cubic KGdPd₆ in Fm3̄m, #225
functional: DFT (r2SCAN)
V/N: 17.7 Å³/atom